Computed values

| formula | symmetry | system | functional | remark | result |
|---|---|---|---|---|---|
| initially bare rutile-phase TiO2(110) with O replaced by F (2 F per O) at an areal density of 1.7 O nm⁻² | - | 1.15 nm² cell | HSE06//r2SCAN+rVV10 | a rebuilt layer, which a real surface needn't reach; sensitive to the slab's thickness | change in vacuum level on surface modification, aligned to the potential in the slab interior 0.66 eV |
| gaseous GaMe2(tBu)⁻ | - | doublet, anion of: (tert-butyl)dimethylgallium | ωB97X-D3(BJ) | the ion is at best metastable | Hirshfeld charge of the gallium atom 0.07 e; Hirshfeld charge per methyl ligand -0.33 e; Hirshfeld partial charge of the t-Bu group -0.41 e; Hirshfeld spin population ρ_spin(Ga) 0.70; Hirshfeld spin density on each methyl ligand 0.09; Hirshfeld spin population on the tert-butyl ligand 0.13 |
| HfO2 in the tetragonal P42/nmc structure with Tm replacing 12.5% of the cations, charge-balanced by vacancies on 3.12% of the O sites | - | stress-free, one quasi-random Hf28Tm4O62 cell | DFT (PBEsol) | not checked against measurements; the tetragonal cell is distorted, and is tetragonal only on average; nearer to cubic than to tetragonal | shortest pseudocubic lattice parameter 5.092 Å; intermediate-length cell edge in the pseudocubic setting 5.101 Å; largest of the three pseudocubic cell lengths 5.111 Å |
| diamond-cubic Ge | Fd-3m | interstitial Cl | r2SCAN meta-GGA | - | nearest-neighbour distance dNN of Cl (neighbour: Ge), charge +1 2.25 Å |
| elementary step Si3H8* + Cl* → SiH3SiH2SiH2* + HCl* on Ni/Si-terminated NiSi(111) | - | - | r2SCAN+rVV10//rev-vdW-DF2 | the same calculation in rev-vdW-DF2 missed its lab check | activation barrier with respect to the separately adsorbed reactants 1.30 eV |
| Si-Ge bond oxidation in an aqueous medium with HO2⁻ as the oxidant (SiGe represented by a SiH(GeH3)(OH)-GeH3 cluster) | - | 3 further explicit waters, etchant at 1 mol/L, multistep oxidation | ωB97M-V/SMD//B3LYP-D4 | this method missed its lab check | G_rel of the reactant complex (RC) at 25 °C, with the infinitely separated reactants set to zero -13.7 kJ mol⁻¹; ΔG of TS1 for Si-O bond formation at 25 °C with respect to the separate reactants 18.9 kJ mol⁻¹; ΔG of the adduct intermediate with respect to the separate reactants at 25 °C -4.4 kJ mol⁻¹; Gibbs free energy change from the free reactants to the second transition state (Ge–O bond forms as the Si–Ge and O–O bonds break and hydrogen is transferred) at 25 °C 15.5 kJ mol⁻¹; ΔG of the product complex vs. separated reactants (25 °C) -462.6 kJ mol⁻¹ |
| Ni2Si | Pnma | interstitial P | RPBE + defect scattering theory | not checked against measurements; may not be converged with the cell's size; a host atom left its site as it relaxed | Tr(Δρ0)/(3c) (c → 0) 33.5 μΩ cm per at.% |
| shorted SrRuO3(001)/BaTiO3(001)/SrRuO3(001) MFM stack (tetragonal P4mm ferroelectric, SrO electrode termination) | - | 17 cation planes thick, ending in TiO2, at -1% biaxial strain, cubic perovskite SrRuO3 strained to fit the film, abrupt single-domain model | PBEsol on r2SCAN+rVV10 geometries | the same calculation in r2SCAN+rVV10 missed its lab check; sensitive to spin; a band edge is near the Fermi level in r2SCAN+rVV10, so carriers may spill into the film; includes any change in the interface's bonding | ΔφBn on switching P from pointing toward the electrode to pointing away from it 0.89 eV |
| CH3C(CH2)C(CH2)CH2(ads) → CH3C(CH)C(CH2)CH2(ads) + H(ads) on the Ru(10-15) surface | - | - | harmonic transition-state theory on RPBE//rev-vdW-DF2 | - | log10(kf/s⁻¹) at 200 °C 6.4; log10(kf/s⁻¹) at 300 °C 7.6; log10(kf/s⁻¹) at 400 °C 8.4; log₁₀(k_−1/s⁻¹), reverse step, per site with θ = 1 for each reacting adsorbate, T = 300 °C 5.8 |
| TaN | P-6m2 | interstitial Mo diffusion | r2SCAN meta-GGA | - | Bader charge of Mo in the lowest-energy configuration 0.45 e; Mo magnetic moment in the lowest-energy configuration 0.0 μB; ΔV_rel (ground state) 29.0 Å³; closest Mo-N contact in the lowest-energy structure 2.00 Å; closest Mo-Ta contact in the lowest-energy structure 2.23 Å |
| one N atom filling a monovacancy 1.5 Å beneath the W(100) surface | - | N relaxes off the site | r2SCAN+rVV10 on rescaled rev-vdW-DF2 geometries | the same calculation in rev-vdW-DF2 missed its lab check on pure metals; metastable, as a structure with a displaced host atom lies over 1 eV lower | substitution energy of N for W (N referenced to gas-phase NH3 minus 3/2 H2, W to solid W) 0.53 eV; segregation energy relative to the equivalent site 4.6 Å below the surface (negative if this site is favored) -2.76 eV |
| c-In2O3 | - | In-site W, charge +3, on the In site with 6 O at 2.13 to 2.23 Å, atom: O with 1 W at 1.88 Å and 3 In at 2.32 to 2.43 Å, 1.9 Å from the defect | HSE06 ΔSCF on r2SCAN geometries | such values missed their lab check | O 1s binding energy shift with respect to the pristine bulk 2.06 eV |
| β-phase Si3N4 (0001) surface with areal densities of 6.0 NH2/nm² and 6.0 NH/nm² | - | band of the N-H stretch of hydrogen-bonded NH2 bonded to Si (one mode per cell) at the reacting site after the step N-H* + Hf(NEtMe)4 → N-Hf(NEtMe)3* + HNEtMe, 1.5 nm² cell | rev-vdW-DF2 | the product may have lower forms | avg. bond length (stretching bonds) 1.030 Å |
| bare Cu2O (111) substrate | - | surface Cu atom (bonded to O, and to Cl of the adsorbate; 0.6 Å below the adsorbate-free surface's top heavy atom) beside reacted HCl (split into Cl (on Cu) and H (on O)), coverage 0.81 per nm² | r2SCAN+rVV10 | another termination may be more stable; the surface is metastable, as it has a lower form; includes a rearrangement of the slab; other products may be lower | bond distance R(Cu–O) 1.85 Å; length of the Cu-Cl bond to the adsorbed species 2.10 Å |
| dissociation of Ta(CH3C(CH2)(CH3)N)* into Ta* and CH3C(CH2)(CH3)N* on Si-terminated TaSi2(10-12) | - | - | harmonic transition-state theory on r2SCAN+rVV10//rev-vdW-DF2 | the same calculation in rev-vdW-DF2 missed its lab check on barriers; the saddle has no imaginary mode on a rigid slab; the surface itself rearranges | log10(kf/s⁻¹) at 200 °C -6.4; log10(kf/s⁻¹) at 300 °C -3.2; log10(kf/s⁻¹) at 400 °C -0.9; log₁₀(k_−1/s⁻¹), reverse step, per site with θ = 1 for each reacting adsorbate, T = 300 °C 2.0 |
| low-density amorphous SiO2 | - | one N2 molecule | PBE0-D3(BJ) on r2SCAN+rVV10 geometries | not checked against measurements; the glass is a bond-switching model; in some cells one of the path's saddles is unconfirmed, so the barrier may be too low, or the top is approximate, as no saddle converged, or what the saddle joins is unconfirmed, or the barrier is only a lower bound for its path | activation energy for permeation, from the gas phase to the top of the easiest path through the glass (median of 5 cells) -0.04 eV; migration barrier from the lowest-energy site to the highest saddle point on the most favorable path through the glass, median across 5 simulation cells 0.23 eV |
| aqueous oxidation of the Si-H bond of Si(OH)-H on an edge of a ten-atom cage cut from silicon and capped with H, as on a (100) face (a cluster model of silicon) by peracetic acid | - | 3 further explicit waters, etchant at 1 mol/L, multistep oxidation | r2SCAN-D4/SMD//B3LYP-D4 | this method missed its lab check; the change with temperature is unreliable | log10 of the pseudo-first-order Eyring rate constant per bond in s⁻¹ at 80 °C and 1 mol/L etchant 2.9 |
| gas-phase dissociative ionization e⁻ + ScCp2 → ScCp⁺ + Cp + 2 e⁻ | - | - | B2GP-PLYP-D3(BJ)//ωB97X-D3(BJ) | not checked against measurements | 0 K thermochemical threshold energy 10.11 eV |
| CH3CH2I adsorbed on Cu(111) | - | - | rev-vdW-DF2 | - | ΔE_ZPE upon adsorption 0 eV; total net Bader charge summed over the adsorbate atoms 0.11 e; ΔΦ (after minus before adsorption) at one adsorbate per 0.9 nm² -1.08 eV; upper end of the adsorbate's harmonic vibrational spectrum 3051 cm-1 |
| cleavage of oxygen from surface-bound MoO2Br, with MoOBr and O both staying adsorbed, on tetragonal MoSi2(112) terminated by silicon | - | - | rev-vdW-DF2 | this method missed its lab check; the surface itself rearranges | forward activation barrier from the adsorbed reactant 1.00 eV |
| underdense amorphous InGaZnO4 of density 4.75 g/cm³ | - | Zn atom (bonded to 4 O; 3.82 Å from the defect) at an O vacancy (charge +2; the missing O was bonded to 1 In and 2 Ga; nearest metals In at 2.0 Å, Ga at 2.7 Å, Ga at 3.0 Å, Ga at 3.2 Å and Ga at 3.7 Å) | LAK on r2SCAN geometries | such values missed their lab check; a learned potential made the glass; includes a lasting rearrangement of the glass | QCC C_Q for Zn-67 32.4 MHz |
| polar orthorhombic (Pca21) ZrO2 with Ge on 6.25% of the cation sites and uncompensated vacancies on 1.56% of the O sites | - | stress-free, one quasi-random Zr30Ge2O63 cell, uniform polarization reversal through the tetragonal structure | r2SCAN meta-GGA | not checked against measurements | ferroelectric switching barrier 21.3 meV per formula unit; energy difference between the reversed and initial states at fixed dopant positions 19.1 meV per formula unit; Ps along c (ΔP/2) 38.7 μC/cm2 |
| a-ZrO2-coated a-SiO2 | - | O atom (bonded to 3 Zr at 2.04 to 2.13 Å; 5.3 Å into the amorphous ZrO2 from the interface) in a stack | HSE06 ΔSCF | atoms' shifts narrowly missed their lab check; one small model of the interface | O 1s BE shift (reference: mean peak position inside the amorphous ZrO2 film) 0.28 eV |
| gadolinium-doped wurtzite AlN (16.7% of cation sites) | - | (0001) film at 0% biaxial strain, one quasi-random Al40Gd8N48 cell, lowest unconstrained path found for polarization reversal in 48 formula units | DFT (PBEsol) | not checked against measurements | ferroelectric switching barrier 63.1 meV per formula unit |